Computed values

formula & case & functional & off-centre shift of lithium relative to the lattice site [Å] \\
\hline
4H-SiC & Li substitutional on C (Li_{C}), 4H polytype, quasi-cubic (k) C site, charge +1, Li relaxed off the site, like an interstitial beside a vacancy & r²SCAN & 1.75 \\